With HSE06, we obtain for NaAg3O2 (Ibam, #72) an optical dielectric constant of 5.25, a refraction index of 2.29, a birefringence of 0.127, a normal-incidence reflectance below the band gap of 0.154 and an α_e of 13.3 Å³ per formula unit.
Calculations on Bi2(SeO3)2(SeO4) (C2/c, #15) with HSE06 yield an optical dielectric constant of 3.82, a refraction index of 1.96, a birefringence of 0.172, a normal-incidence reflectance below the band gap of 0.104 and an α_e of 26.1 Å³ per formula unit.
Calculations on Pb2GdAl3O8 (Pn-3m, #224) with HSE06 yield an optical dielectric constant of 3.50, a refraction index of 1.87, a birefringence of 0.000, a normal-incidence reflectance below the band gap of 0.092 and an α_e of 23.1 Å³ per formula unit.
With HSE06, we obtain for BaCrP2O7 (P-1, #2) an optical dielectric constant of 2.83, a refraction index of 1.68, a birefringence of 0.045, a normal-incidence reflectance below the band gap of 0.065 and an α_e of 13.1 Å³ per formula unit.
With r2SCAN and HSE06, we obtain for Mn2AlCr3Se8 (R-3m, #166) an optical dielectric constant of 8.25, an ionic dielectric constant ε_ion of 2.74, a refraction index of 2.87, a birefringence of 0.067, a normal-incidence reflectance below the band gap of 0.234 and an α_e of 51.2 Å³ per formula unit.
With HSE06, we obtain for Ca(NH3)2(BH4)2 (Pbcn) an optical dielectric constant of 2.49, a refraction index of 1.58, a birefringence of 0.019, a normal-incidence reflectance below the band gap of 0.050 and an α_e of 12.2 Å³ per formula unit.
With r2SCAN, we obtain for K2PO3F (Pnma) an optical dielectric constant of 2.18, an ionic dielectric constant ε_ion of 3.97, a refraction index of 1.48, a birefringence of 0.023, a normal-incidence reflectance below the band gap of 0.037 and an α_e of 7.59 Å³ per formula unit.
With r2SCAN, we obtain for Ba3Ge6O9N4 (P3, #143) an optical dielectric constant of 3.46, an ionic dielectric constant ε_ion of 7.24, a refraction index of 1.86, a birefringence of 0.034, a normal-incidence reflectance below the band gap of 0.090 and an α_e of 36.9 Å³ per formula unit.
With HSE06, we obtain for alpha-zinc phosphate an optical dielectric constant of 2.60, a refraction index of 1.61, a birefringence of 0.020, a normal-incidence reflectance below the band gap of 0.055 and an α_e of 13.9 Å³ per formula unit.
With r2SCAN and r2SCAN+rVV10, we obtain for defect chalcopyrite cadmium aluminum selenide an optical dielectric constant of 5.61, an ionic dielectric constant ε_ion of 2.79, a refraction index of 2.37, a birefringence of 0.022, a normal-incidence reflectance below the band gap of 0.165 and an α_e of 25.8 Å³ per formula unit.
Calculations on C2H12F6N2O6P2U2 (P-1, #2) with r2SCAN+rVV10 and HSE06 yield an optical dielectric constant of 2.67, an ionic dielectric constant ε_ion of 5.99, a refraction index of 1.64, a birefringence of 0.077, a normal-incidence reflectance below the band gap of 0.058 and an α_e of 26.8 Å³ per formula unit.
With r2SCAN and r2SCAN+rVV10, we obtain for NH4K5Zn4Sn5S17 (I-4m2, #119) (remark: has imaginary modes) an optical dielectric constant of 3.98, a refraction index of 2.00, a birefringence of 0.100, a normal-incidence reflectance below the band gap of 0.110, an α_e of 106 Å³ per formula unit and a highest polar longitudinal optical phonon frequency of 3437 cm-1.
With HSE06, we obtain for NiScON (P4/mmm) an optical dielectric constant of 6.71, a refraction index of 2.59, a birefringence of 0.114, a normal-incidence reflectance below the band gap of 0.196 and an α_e of 6.39 Å³ per formula unit.
With r2SCAN and HSE06, we obtain for Lu2MnS4 (Fd-3m, #227) an optical dielectric constant of 5.30, an ionic dielectric constant ε_ion of 6.83, a refraction index of 2.30, a birefringence of 0.000, a normal-incidence reflectance below the band gap of 0.155 and an α_e of 22.7 Å³ per formula unit.
Calculations on Mg2SiSe4 (I-42m) with r2SCAN and r2SCAN+rVV10 yield an optical dielectric constant of 4.62, an ionic dielectric constant ε_ion of 2.45, a refraction index of 2.15, a birefringence of 0.003, a normal-incidence reflectance below the band gap of 0.133 and an α_e of 24.3 Å³ per formula unit.
Calculations on Ba2SrHf2O7 (I4/mmm) with HSE06 yield an optical dielectric constant of 3.87, a refraction index of 1.97, a birefringence of 0.009, a normal-incidence reflectance below the band gap of 0.106 and an α_e of 21.8 Å³ per formula unit.
With r2SCAN+U and HSE06, we obtain for CrSnSbO6 (P42nm, #102) an optical dielectric constant of 4.20, an ionic dielectric constant ε_ion of 6.31, a refraction index of 2.05, a birefringence of 0.129, a normal-incidence reflectance below the band gap of 0.118 and an α_e of 12.5 Å³ per formula unit.
Calculations on SnGe4O9 (C2, #5) with HSE06 yield an optical dielectric constant of 3.57, a refraction index of 1.89, a birefringence of 0.071, a normal-incidence reflectance below the band gap of 0.095 and an α_e of 19.7 Å³ per formula unit.
Calculations on MgSnF6 (R-3) with HSE06 yield an optical dielectric constant of 1.98, a refraction index of 1.41, a birefringence of 0.003, a normal-incidence reflectance below the band gap of 0.029 and an α_e of 6.28 Å³ per formula unit.
Calculations on Cs3MnBr5 (I4/mcm) with HSE06 yield an optical dielectric constant of 2.82, a refraction index of 1.68, a birefringence of 0.005, a normal-incidence reflectance below the band gap of 0.064 and an α_e of 31.1 Å³ per formula unit.
Calculations on Mg6NiMnO8 (P4/mmm, #123) with HSE06 yield an optical dielectric constant of 3.44, a refraction index of 1.85, a birefringence of 0.038, a normal-incidence reflectance below the band gap of 0.089 and an α_e of 16.3 Å³ per formula unit.
Calculations on Ga3AlSb4 (P-43m, #215) with r2SCAN and r2SCAN+rVV10 yield an optical dielectric constant of 13.6, an ionic dielectric constant ε_ion of 1.18, a refraction index of 3.69, a birefringence of 0.000, a normal-incidence reflectance below the band gap of 0.329 and an α_e of 44.2 Å³ per formula unit.
With r2SCAN+U and HSE06, we obtain for MnFeP4O12 (C2/c) an optical dielectric constant of 2.62, an ionic dielectric constant ε_ion of 3.41, a refraction index of 1.62, a birefringence of 0.020, a normal-incidence reflectance below the band gap of 0.056 and an α_e of 18.6 Å³ per formula unit.
With HSE06, we obtain for LaAg(CO3)2 (C2/c, #15) an optical dielectric constant of 2.93, a refraction index of 1.71, a birefringence of 0.144, a normal-incidence reflectance below the band gap of 0.069 and an α_e of 12.8 Å³ per formula unit.